Computed values

We ran TASK on a threefold-coordinated C atom with one dangling bond and three Si neighbours, near the interface between SiO2 and 4H-SiC(1-100) (interface 2, depth 1.4 Å on the 4H-SiC side) (remark: one site in one model; one charge is only metastable; the same calculation in HSE06 failed its lab check) and found that its ε(+1/0) − E_VBM, 4H-SiC is -0.41 eV.

When monoclinic (P21/c) ZrO2 with Mg on 3.12% of the cation sites and compensating vacancies on 1.56% of the O sites (clamped to the polar phase's (111) plane at -1% biaxial strain, in its own lowest orientation, one quasi-random Zr31MgO63 cell) is calculated with r2SCAN (remark: not checked against measurements; the monoclinic phase is strongly distorted), the energy difference from the polar Pca2_1 film, E − E_film(Pca2_1) is 11.1 meV per formula unit.

We ran HSE06-D3(BJ)//r2SCAN+rVV10 on (2,4-dimethylpentadienyl)(ethylcyclopentadienyl)ruthenium adsorbed on a full inhibitor layer of trimethoxy(propyl)silane (bound by Si(nPr)(OMe)3 + H* → SiC5H13O2* + CH4O; 2.8 per nm²), less one molecule per cell, on a-SiO2 (4.1 OH/nm²) (supercell area of 1.45 nm²) (remark: not checked against measurements; one patch of a glass that a learned potential made; the slab has a lower form) and found that its ΔE_ads for the molecularly adsorbed state (negative = stable) is -0.93 eV.

We ran PBEsol ΔSCF on r2SCAN+rVV10 geometries on a C atom (bonded to 2 H and 2 C) of intact adsorbed Si(nPr)Cl3 on hydroxylated m-HfO2(-111) slab with 2.3 singly coordinated and 2.3 bridge-bonded OH groups per nm² of surface (adsorption density 0.76 nm⁻²) (remark: its lab check passed, but had no case like this; at best metastable, as a reacted form is lower) and found that its C 1s core ionization energy (relative to the vacuum level of the surface with no adsorbate, calibrated using one experimental peak) is 290.04 eV.

When a vacant N site neighboring a Ti-on-Si substitution in beta-Si3N4 (charge -1, on the N site with 3 Si at 1.73 Å, atom: N with 2 Si at 1.69 to 1.70 Å and 1 Ti at 1.96 Å, 2.0 Å from the defect) is calculated with r2SCAN ΔSCF (remark: such values missed their lab check), the N 1s XPS chemical shift vs. the equivalent site in the defect-free crystal is -1.50 eV, the N 1s BE shift referenced to the mean over N sites in the pristine host is -1.40 eV, the initial-state contribution to the N 1s core-level shift relative to the same site in the perfect crystal is -1.13 eV and the core-hole screening component of the nitrogen 1s XPS chemical shift vs. the same crystallographic site in the defect-free crystal is -0.37 eV.

When the reaction Si-N + H2S → Si-SH + H-N of one molecule with one Si-N bond in amorphous Si44N62H26 (a model of SiN:H at 20 at.% H concentration) (at one 1.79 Å bond picked for a low transition state, for a low product and as typical, with the attacked Si bonded to 1 H and 3 N, and the leaving N to 1 H and 2 Si at angles of 109° and 136° to the bond) is calculated with r2SCAN on r2SCAN+rVV10 geometries (remark: barely checked against measurements; the glass is a bond-switching model; probably about 0.2 eV too low, to judge by coupled cluster on molecules; includes a lasting rearrangement of the glass), the TS energy (relative to the isolated molecule and bare glass) is 0.55 eV.

When MoO2Cl2 adsorbed on a full inhibitor layer of ethanol (bound by EtOH + OH* → C2H5O* + H2O; 3.4 per nm²), less one molecule per cell, on amorphous WO3 with 4.1 OH per nm² (a model of tungsten's native oxide) (1.46 nm² cell) is calculated with ωB97M-V//r2SCAN+rVV10 (remark: not checked against measurements; one patch of a glass that a learned potential made), the ΔE_ads for the molecularly adsorbed state (negative = stable) is -0.81 eV.

We ran r2SCAN+rVV10 on (3-dimethylaminopropyl)dimethylindium adsorbed on hydroxylated wurtzite ZnO(10-10), with 3.0 terminal OH, 3.0 bridging OH and 3.0 H2O per nm² (associative (non-dissociative) adsorption at 0.75 nm⁻²) and found that its adsorbate charge state from Bader charge analysis (net charge, electron gain negative) is 0.01 e and its adsorption-induced vacuum level shift is -0.34 eV.

We ran HSE06 on r2SCAN geometries on a Ga atom (bonded to 4 O; 2.49 Å from the defect) at interstitial H (charge +1; as a hydroxyl; nearest metals Ga at 2.4 Å, In at 2.5 Å, Ga at 2.5 Å, In at 2.5 Å and In at 2.6 Å) in amorphous InGaO_x (In/Ga = 3/1) (remark: such values missed their lab check; a learned potential made the glass; the structure isn't a minimum in HSE06; the sign means little, as η is near 1) and found that its C_Q(⁷¹Ga) is 8.1 MHz.

We ran r2SCAN on a Zn atom (bonded to 5 O at 1.92 to 2.49 Å) in amorphous GaZnO_x (Ga/Zn = 2/1) (defect-free quenched configuration #2) (remark: such values missed their lab check; a learned potential made the glass) and found that its electric quadrupole interaction constant C_Q(⁶⁷Zn) is 20.5 MHz and its η (EFG) is 0.65.

When a C-on-O substitution in α-Ga2O3 [R-3c, #167] is calculated with r2SCAN with HSE06 band edges (remark: an unsure finite-size correction; the host's gap may be too narrow), the ε(4+/2+) − E_v is 2.58 eV and the E_c − ε(4+/2+) is 2.06 eV.

When an O atom (neighbours Zn at 1.97 Å (which has 4 O), Zn at 2.00 Å (4 O), Zn at 2.07 Å (4 O), In at 2.09 Å (5 O)) in amorphous In-Ga-Zn oxide (In:Ga:Zn = 1:3:2) (defect-free, quenched sample 4, 1 eV broadening, energy scale calibrated to ZnO's measured peak) is calculated with LAK with a full core hole on r2SCAN geometries (remark: not checked against measurements; a learned potential made the glass), the X-ray absorption cross-section σ at O K-edge peak 1 of 3 is 0.91 Mb, the O K-edge absorption cross section at the 2nd of 3 peaks is 0.98 Mb and the O K-edge XAS peak height (absolute cross section, 3rd of 3 peaks) is 0.41 Mb.

When Ni migration by the interstitial mechanism in diamond-cubic Ge [Fd-3m] (path: the lowest for long-range travel, charge 0) is calculated with PBEsol (remark: an unconfirmed saddle; the same calculation in r2SCAN missed its lab check), the activation volume for migration (positive when the barrier increases with pressure) is -3.4 Å^3, the rate of change of the diffusion barrier with equibiaxial tensile strain in the (001) plane, lowest value over orientations is 16 meV/%, the maximum ∂E_m/∂ε_biax over orientations, (001) plane, tensile strain positive is 18 meV/%, the min. dE_m/dε over orientations (uniaxial stress ∥ [110], tensile ε > 0) is -6 meV/% and the largest (most positive) strain coefficient of the migration energy among orientations, under uniaxial tension along [110] is 22 meV/%.

When a surface Al atom (bonded to 6 Ru and 4 Al, and to C of the adsorbate; level with the adsorbate-free surface's top heavy atom) beside intact adsorbed CH2 on pristine RuAl(110) (adsorption density 1.00 nm⁻²) is calculated with r2SCAN ΔSCF on r2SCAN+rVV10 geometries (remark: its lab check passed, but had no case like this), the Al 2p3/2 BE shift from the substrate signal is 0.61 eV, the Al 2p3/2 CLS in the initial-state approximation, relative to the substrate peak is 0.73 eV and the final-state contribution to the Al 2p3/2 core-level shift relative to the substrate peak is -0.12 eV.

We ran r2SCAN on PBEsol geometries on randomly placed interstitial O atoms in Ir [Fm-3m] (2.9 per 100 lattice sites) and found that its density of states at the Fermi level is 0.86 states/(eV atom).

When the gas-phase dissociative electron attachment e⁻ + Si(nBu)Cl2 → SiCl2 + nBu⁻ is calculated with B2GP-PLYP-D3(BJ)//ωB97X-D3(BJ) (remark: not checked against measurements), the minimum energy thermochemically required for the reaction at 0 K is 2.07 eV.

We ran optB88-vdW//r2SCAN+rVV10 on MoO2Cl2 adsorbed on a full inhibitor layer of butanal (bound by butanal + H* → C4H9O*; 3.0 per nm²) on hydroxylated m-ZrO2(-111) surface (4.5 bridging OH/nm²) (supercell area of 1.33 nm²) (remark: not checked against measurements; it binds more strongly between the inhibitors) and found that its ΔE_ads for the molecularly adsorbed state (negative = stable) is -1.30 eV.

When a vacant Si site in Pd2Si [P-62m, #189] (2-fold Wyckoff position with site symmetry -6..) is calculated with r2SCAN + dilute-defect thermodynamics (remark: this method missed its lab check on diffusion in compounds; the crystal distorts easily, so it may depend on the cell), the E_f^eff (300 °C, stoichiometric) is 1.47 eV, the effective defect formation energy E_f,eff from the local Arrhenius slope of concentration at 300 °C, off-stoichiometric with 0.2 at.% excess Pd is 0.43 eV and the effective defect formation energy E_f,eff from the local Arrhenius slope of concentration at 300 °C, off-stoichiometric with 0.2 at.% excess Si is 2.09 eV.

We ran r2SCAN on an O atom (bonded to 1 In and 3 Zn; 3.73 Å from the defect) at interstitial H (charge -1; as H on metal; nearest metals Zn at 1.6 Å, Zn at 1.9 Å, In at 2.9 Å, Zn at 3.0 Å and Zn at 3.0 Å) in amorphous In-Zn oxide (In:Zn = 1:3) (remark: not checked against measurements; a learned potential made the glass; usually not the lowest form at this charge; without the cell's charged background, about 0.2 eV higher per unit of positive charge; with the core hole its sign may differ) and found that its O 1s XPS binding energy shift (initial-state approximation) referenced to the mean of all O sites in the defect-free film is 0.31 eV and its O 1s binding energy shift in the initial-state approximation, relative to the same atom without the defect is 0.16 eV.

When atomic O on the Ru(10-10) surface (1.4 O atoms/nm², most stable site) is calculated with BEEF-vdW on rescaled rev-vdW-DF2 geometries (remark: the same calculation in rev-vdW-DF2 missed its lab check on pure metals), the adsorption energy of O relative to H2O(g) − H2(g) (negative = exothermic) is -0.27 eV.

When a surface Cu atom (bonded to 8 Cu, and to O of the adsorbate; 0.1 Å above the adsorbate-free surface's top heavy atom; one of 4 alike) beside reacted O3 (split into O (on Cu) and O2 (on Cu)) on bare Cu(100) (coverage 0.99 per nm²) is calculated with RPBE ΔSCF on r2SCAN+rVV10 geometries (remark: other products may be lower), the binding energy E_b of the copper 2p3/2 level with respect to the Fermi energy after calibration to one experimental line is 932.32 eV and the Cu 2p3/2 BE shift from the substrate signal is -0.49 eV.

We ran HSE06 (relaxed in HSE06) on interstitial H in amorphous InGaZnO4 of low density (5.53 g/cm³) (mean over sites) (remark: a learned potential made the glass; not checked against measurements; only 11 of 32 sites gave a value; in r2SCAN it would probably ionise first at some sites; a larger cell would probably lower r2SCAN's barrier at some sites) and found that its smallest single-jump barrier for metal-bonded H to form a hydroxyl group, charge state -1 is 1.09 eV.

When a free pair of neutral rubidium and cesium atoms (most stable electronic state found within the spin-unrestricted approach) is calculated with scalar-relativistic ωB97M-V (remark: unlike r2SCAN's), the number of spin-up minus spin-down electrons with the atoms 1.3 Å apart is 2 and the number of spin-up minus spin-down electrons with the atoms 1.5 Å apart is 0.00.

We ran LDA on wurtzite GaN with Sr on 4.17% of the cation sites and Zr on 4.17% of the cation sites (stress-free, one quasi-random Ga44Sr2Zr2N48 cell) (remark: not checked against measurements) and found that its squared thickness-mode coupling factor k_t² is 2.8 %.